{"compound": "gaseous CoF2(OH)", "system": "name: difluoro(hydroxo)cobalt", "method": "binary-encounter-Bethe (BEB) theory on Hartree-Fock orbitals with an ωB97M-V threshold", "remark": "not checked against measurements", "total electron-impact ionization cross section at 15 eV [Å²]": 0.0655}
{"compound": "gaseous WF5Cl", "system": "name: chloropentafluorotungsten", "method": "binary-encounter-Bethe (BEB) theory on G0W0 levels//ωB97X-D3(BJ)", "remark": "not checked against measurements", "total electron-impact ionization cross section at 15 eV [Å²]": 0.293, "total electron-impact ionization cross section at 20 eV [Å²]": 2.14, "total electron-impact ionization cross section at 30 eV [Å²]": 6.12, "total electron-impact ionization cross section at 50 eV [Å²]": 10.2, "total electron-impact ionization cross section at 70 eV [Å²]": 11.9, "total electron-impact ionization cross section at 100 eV [Å²]": 12.5}
{"compound": "gaseous GaF2(OH)", "system": "name: difluoro(hydroxo)gallium", "method": "binary-encounter-Bethe (BEB) theory on G0W0 levels//ωB97X-D3(BJ)", "remark": "not checked against measurements", "total electron-impact ionization cross section at 15 eV [Å²]": 0.148, "total electron-impact ionization cross section at 20 eV [Å²]": 1.28, "total electron-impact ionization cross section at 30 eV [Å²]": 3.30, "total electron-impact ionization cross section at 50 eV [Å²]": 5.58, "total electron-impact ionization cross section at 70 eV [Å²]": 6.55, "total electron-impact ionization cross section at 100 eV [Å²]": 6.99}